First-principles data

Crystal	System	Theory	Remark	Quadrupole coupling C_Q of ¹⁷O [MHz]
amorphous InGaZnO4	O atom (bonded to 2 In, 1 Ga and 1 Zn; 3.12 Å from the defect) at an O vacancy holding one H (charge +1; as H on metal; the missing O was bonded to 1 In, 2 Ga and 1 Zn; nearest metals Zn at 2.0 Å, Ga at 2.2 Å, In at 2.3 Å, Zn at 3.3 Å and Ga at 3.4 Å)	HSE06 on r²SCAN geometries	such values missed their lab check; a learned potential made the glass; includes a lasting rearrangement of the glass	2.90